α-quartz GeO2 (P3121), N on O's site next to interstitial H, charge +1, spin 1/2, about C1 symmetry, nucleus: H with 1 N at 1.04 Å, part of the defect, 1.04 Å from the atom with the most spin by HSE06 → smallest-magnitude principal value of the ¹H hyperfine tensor -0.75 MHz, ¹H A-tensor principal component of second-largest magnitude -68.8 MHz, largest-magnitude principal value of the ¹H hyperfine tensor -109 MHz
theta-Al2O3 (C2/m), interstitial H next to interstitial H, charge -1, spin 1/2, about C1 symmetry, nucleus: H with 2 Al at 1.62 to 1.63 Å, part of the defect, 2.18 Å from the atom with the most spin by HSE06 (remark: this charge is never the stable one) → smallest-magnitude principal value of the ¹H hyperfine tensor -2.46 MHz, ¹H A-tensor principal component of second-largest magnitude -5.44 MHz, largest-magnitude principal value of the ¹H hyperfine tensor 8.04 MHz